Formula & Symmetry & Case & Functional & Remark & Result \\
\hline
orthorhombic SnGe$_{11}$ & Pmm2 & neutral Li at an interstitial site, 24-atom cell & TPSS & - & N(E) within ~0.4 eV of E$_{F}$ 0.206 states/eV per atom \\
monoclinic MnScLi$_{2}$Se$_{4}$ & P2/m & - & GGA-PBEsol & - & N(E) within ~0.4 eV of E$_{F}$ 0.236 states/eV per atom; DOS spin polarization near E$_{F}$ 75.96 %; largest on-site spin moment 3.751 μ_B \\
Ruddlesden-Popper ZrBa$_{2}$O$_{4}$ & - & substitutional Ir impurity at the Zr site, 1 in 5 & GGA-PBEsol & - & total spin magnetic moment of the cell 1 μ_B; largest on-site spin moment 0.478 μ_B \\
BaMgCu & P4/nmm & (101) surface, 7.8 Å film & r²SCAN & - & average distance from each atom to its closest neighbor 2.847 Å; height difference between the highest and lowest nuclei in the film 6.882 Å; shortest nearest-neighbor distance 2.571 Å \\
tetragonal MnV$_{5}$Si$_{2}$ & P$\bar{4}$m2 & neutral antisite vanadium on the Mn sublattice, 32-atom cell, from the pure elements & HSE06 & doubtful: it includes the strain energy of another functional's geometry & formation enthalpy -1.3 eV \\
trigonal ordered PtSSe$_{0.8}$Te$_{0.2}$ & P3m1 & neutral O at an interstitial site, 45-atom cell & LDA & - & N(E) within ~0.4 eV of E$_{F}$ 0.258 states/eV per atom \\
triclinic ordered HfTa$_{1.5}$Nb$_{0.5}$C$_{3}$ & P$\bar{1}$ & neutral interstitial C, 24-atom cell, from the pure elements & GGA-PBEsol & - & formation enthalpy 5.1 eV \\
Zr3TiWSi3 & P-6c2 & neutral Ti-on-W antisite, 32-atom cell, from the pure elements & OFR2 & doubtful: it includes the strain energy of another functional's geometry & formation enthalpy -1.1 eV \\
NbTiO$_{4}$ & - & thin film exposing the (110) face, about 7 Å thick ({100} on the underlying tetragonal axes) & r²SCAN & - & vacuum work function 4.4 eV \\
tetragonal Pt$_{6}$RhMn & I4/mmm & - & r²SCAN & - & N(E) within ~0.4 eV of E$_{F}$ 1.029 states/eV per atom; largest on-site spin moment 4.120 μ_B \\
tetragonal ScGe$_{2}$TaO$_{8}$ & I$\bar{4}$m2 & - & SevenNet-0+D3(BJ) (machine-learned potential) & - & stiffness matrix element C44 68.99 GPa; highest phonon frequency at q = 0 for the cell used in the calculation 887.9 1/cm; Poisson's ratio ν$_{H}$ in the Hill approximation 0.329; polycrystalline longitudinal sound velocity 7.168 km/s; polycrystalline shear wave velocity 3.620 km/s; Debye temperature from elastic constants 537.3 K \\
orthorhombic IrPTe(010) surface & Pmn2$_{1}$ & 14.7 Å film & SOGGA & - & vacuum work function 4.7 eV \\